DFT results

crystal & space group & functional & result \\
\hline
trigonal Ag2 H6 K1 Rb3 & P-3m1, #164 & r2SCAN & Ag–H nearest-neighbor distance 1.76 Å; K–H nearest-neighbor distance 2.66 Å; Rb–H nearest-neighbor distance 2.83 Å \\
triclinic C$_{5}$H$_{6}$N$_{3}$Br & P-1, #2 & r2SCAN+rVV10 & H–N nearest-neighbor distance 1.02 Å; C–H nearest-neighbor distance 1.09 Å; C–N nearest-neighbor distance 1.33 Å; minimum C–C interatomic distance 1.39 Å; C–Br nearest-neighbor distance 1.89 Å \\